{"formula": "orthorhombic NaNO2 (sodium nitrite)", "sg": "#44", "case": "-0.8% uniaxial deformation along [001]", "xc": "BLYP+D3(BJ)", "strain energy [meV per atom]": 0.202, "uniaxial stress (tension positive) [GPa]": -0.652}
{"formula": "monoclinic ordered In0.5Ga1.5O3", "sg": "#8", "case": "-0.5% biaxial strain parallel to (010)", "xc": "GGA-PBEsol", "strain energy [meV per atom]": 0.506, "direction-averaged in-plane stress σip (positive for tension) [GPa]": -1.018}
{"formula": "ordered WS1.5Se0.5", "case": "ultrathin sheet, +3% in-plane biaxial strain", "xc": "PET-OMat-S (machine-learned potential)", "strain energy [meV per atom]": 25.36, "average in-plane stress σ2D (+ tensile, − compressive) [N/m]": 4.304}
{"formula": "rutile TiO2", "sg": "P42/mnm", "case": "+0.5% biaxial strain in the (001) plane", "xc": "GFN1-xTB (tight binding)", "strain energy [meV per atom]": 0.330, "direction-averaged in-plane stress σip (positive for tension) [GPa]": 1.134}
{"formula": "trigonal ordered ZnS0.75Se0.25", "sg": "#156", "case": "+2% uniaxial deformation along [11-20]", "xc": "Stillinger-Weber (force field)", "strain energy [meV per atom]": 2.057, "uniaxial stress (tension positive) [GPa]": 1.683}
{"formula": "monoclinic NbTaO5", "sg": "#10", "case": "-0.75% uniaxial deformation along [010]", "xc": "GGA-PBEsol", "strain energy [meV per atom]": 0.611, "uniaxial stress (tension positive) [GPa]": -0.903}
{"formula": "cubic AuAg3Mg4", "sg": "#229", "case": "-0.75% biaxial strain parallel to (001)", "xc": "EAM (force field)", "strain energy [meV per atom]": -0.145, "direction-averaged in-plane stress σip (positive for tension) [GPa]": 0.167}
{"formula": "orthorhombic ordered InTe0.5S0.5", "sg": "#46", "case": "under +6.75% shear between [100] and [010]", "xc": "PET-OMat-S (machine-learned potential)", "strain energy [meV per atom]": 2.839, "shear component of the stress tensor [GPa]": 0.531}
{"formula": "tetragonal AlSc2N3", "sg": "#139", "case": "-1.2% biaxial strain parallel to (110)", "xc": "GGA-PBE", "strain energy [meV per atom]": 4.359, "direction-averaged in-plane stress σip (positive for tension) [GPa]": -5.417}
{"formula": "HfS2", "case": "sheet, +3% biaxial strain in its plane", "xc": "r²SCAN", "strain energy [meV per atom]": 19.42, "average in-plane stress σ2D (+ tensile, − compressive) [N/m]": 2.787}
{"formula": "monoclinic AlB2N2P", "sg": "#8", "case": "-0.5% uniaxial deformation along [001]", "xc": "PBE+D3(BJ)", "strain energy [meV per atom]": 0.060, "uniaxial stress (tension positive) [GPa]": -0.147}
{"formula": "cubic LaAlO3", "case": "+1% uniaxial deformation along [110]", "xc": "MACE-MPA-0+D3(BJ) (machine-learned potential)", "strain energy [meV per atom]": 1.120, "uniaxial stress (tension positive) [GPa]": 3.280}
{"formula": "4H-silicon carbide", "case": "uniaxial [0001] strain of +3%, laterally clamped", "xc": "PET-OMAD-S (machine-learned potential)", "strain energy [meV per atom]": 14.59, "uniaxial stress (tension positive) [GPa]": 14.63}
{"formula": "GeSi3", "sg": "R3m", "case": "+1.5% biaxial strain in the (0001) plane", "xc": "Tersoff (force field)", "strain energy [meV per atom]": 5.882, "direction-averaged in-plane stress σip (positive for tension) [GPa]": 2.982}
{"formula": "cubic Laves phase Zn2Hf", "case": "under +4.5% shear between [001] and [110]", "xc": "SevenNet-0 (machine-learned potential)", "strain energy [meV per atom]": 3.061, "shear component of the stress tensor [GPa]": 1.336}
{"formula": "rhombohedral Ni2Co2RuSi10", "sg": "#160", "case": "+2.4% biaxial strain parallel to (0001)", "xc": "PET-OMat-S (machine-learned potential)", "strain energy [meV per atom]": 9.348, "direction-averaged in-plane stress σip (positive for tension) [GPa]": 4.870}
{"formula": "orthorhombic Al2NiTi", "sg": "#26", "case": "(100) biaxial strain, ε∥ = +3%, ε⊥ = 0", "xc": "PET-MAD-S 1.6 (machine-learned potential)", "strain energy [meV per atom]": 20.50, "direction-averaged in-plane stress σip (positive for tension) [GPa]": 7.088}
{"formula": "trigonal AlGa2As3", "sg": "#156", "case": "(10-10) biaxial strain, ε∥ = -2.4%, ε⊥ = 0", "xc": "PET-OMAD-S (machine-learned potential)", "strain energy [meV per atom]": 13.69, "direction-averaged in-plane stress σip (positive for tension) [GPa]": -4.230}
{"formula": "B1 gallium nitride", "case": "-4.5% biaxial strain parallel to (001)", "xc": "DFT-LDA", "strain energy [meV per atom]": 57.19, "direction-averaged in-plane stress σip (positive for tension) [GPa]": -24.33}
{"formula": "antiperovskite Co3SnC", "sg": "Pm-3m", "case": "+2.4% biaxial strain in the (001) plane, other dimensions held", "xc": "PET-OMat-S (machine-learned potential)", "strain energy [meV per atom]": 17.30, "direction-averaged in-plane stress σip (positive for tension) [GPa]": 9.529}
{"formula": "orthorhombic In4Se3 (tetraindium triselenide)", "sg": "#58", "case": "(001) biaxial strain, ε∥ = +3.6%, ε⊥ = 0", "xc": "GGA-PBEsol", "strain energy [meV per atom]": 13.40, "direction-averaged in-plane stress σip (positive for tension) [GPa]": 1.948}
{"formula": "orthorhombic Zr2SnBaO6", "sg": "#25", "case": "(001) biaxial strain, ε∥ = +1%, ε⊥ = 0", "xc": "PET-MAD-S 1.6 (machine-learned potential)", "strain energy [meV per atom]": 2.903, "direction-averaged in-plane stress σip (positive for tension) [GPa]": 3.108}
{"formula": "L11 CuNi", "case": "-3.6% biaxial strain parallel to (0001)", "xc": "MACE-MPA-0 (machine-learned potential)", "strain energy [meV per atom]": 39.74, "direction-averaged in-plane stress σip (positive for tension) [GPa]": -17.23}
{"formula": "cubic Li2WO4 (lithium tungstate)", "sg": "#227", "case": "+1.2% biaxial strain parallel to (001)", "xc": "SevenNet-l3i5 (machine-learned potential)", "strain energy [meV per atom]": 0.901, "direction-averaged in-plane stress σip (positive for tension) [GPa]": 1.036}
{"formula": "Ge2P2Te", "case": "ultrathin sheet, -2.4% in-plane biaxial strain", "xc": "MACE-MPA-0 (machine-learned potential)", "strain energy [meV per atom]": 16.09, "average in-plane stress σ2D (+ tensile, − compressive) [N/m]": -4.858}
{"formula": "4H-SnSe2", "sg": "P63mc", "case": "-1.5% biaxial strain in the (0001) plane", "xc": "PBE+D3(BJ)", "strain energy [meV per atom]": 4.400, "direction-averaged in-plane stress σip (positive for tension) [GPa]": -1.873}
{"formula": "Ta2NbMoCo8", "sg": "P3m1", "case": "+2.4% biaxial strain in the (0001) plane, other dimensions held", "xc": "GGA-PBE", "remark": "doubtful", "strain energy [meV per atom]": 20.19}
{"formula": "trigonal ordered In0.5Ga0.5P0.5As0.5", "sg": "#156", "case": "(0001) biaxial strain, ε∥ = -2.4%, ε⊥ = 0", "xc": "r²SCAN", "strain energy [meV per atom]": 15.14, "direction-averaged in-plane stress σip (positive for tension) [GPa]": -4.331}
{"formula": "orthorhombic SnPbSTe", "sg": "#59", "case": "+1.2% uniaxial deformation along [001]", "xc": "PET-OMat-S (machine-learned potential)", "strain energy [meV per atom]": 0.523, "uniaxial stress (tension positive) [GPa]": 0.454}
{"formula": "Li2IrReO6", "sg": "R3", "case": "-2% biaxial strain in the (0001) plane", "xc": "SevenNet-0 (machine-learned potential)", "strain energy [meV per atom]": 4.579, "direction-averaged in-plane stress σip (positive for tension) [GPa]": -3.633}
{"formula": "orthorhombic MoW2TaSe8", "sg": "#25", "case": "(010) biaxial strain, ε∥ = +2%, ε⊥ = 0", "xc": "PBE+D3(BJ)", "strain energy [meV per atom]": 10.68, "direction-averaged in-plane stress σip (positive for tension) [GPa]": 4.180}
{"formula": "NiIn2S4", "sg": "Fd-3m", "case": "-2.25% uniaxial strain along [111]", "xc": "SevenNet-0 (machine-learned potential)", "strain energy [meV per atom]": 2.744, "uniaxial stress (tension positive) [GPa]": -1.829}